First-principles data

- pristine α-Al2O3(0001), C atom (in C5H7O2; bonded to O and 2 C; one of 2 alike) of reacted acetylacetone (enol) (split into C5H7O2 (on Al) and H (on O)), adsorbed at a surface density of 0.73 × 10¹⁴ per cm²: HSE06 ΔSCF on r2SCAN+rVV10 geometries (remark: not checked against measurements; other products may be lower; less sure, as electrons probably drifted into a level that the hole pulls down) core-level C 1s binding-energy shift (relative to C bonded to O and 2 C in gaseous Hacac, 1.31, 1.38 and 1.49 Å from its heavy neighbours) -0.24 eV